HfSnSSe3 (P3m1) by rev-vdW-DF2 -> frequency of the lowest Γ-point optical mode (negative values denote imaginary frequencies) 21.76 cm^-1
intermetallic YIrGa5 (P4/mmm) by PBEsol -> frequency of the lowest Γ-point optical mode (negative values denote imaginary frequencies) 77.99 cm^-1, phonon-induced electrical resistivity parallel to the basal plane at 300 K 16.47 μΩ cm, phonon-limited electrical resistivity ρc at 300 K 22.90 μΩ cm, EPC constant λ 0.403, electron MFP at 300 K 9.057 nm
intermetallic TaZnAl2 (I-4m2) by WC -> frequency of the lowest Γ-point optical mode (negative values denote imaginary frequencies) 131.8 cm^-1
TiSnPtS6 (titanium tin platinum sulfide) (R3), +2.4% biaxial strain parallel to (0001) by SevenNet-0+D3(BJ) (machine-learned potential) (remark: doubtful: it relaxed to a cell whose proportions differ from the given one's by over 8%) -> frequency of the lowest Γ-point optical mode (negative values denote imaginary frequencies) 58.21 cm^-1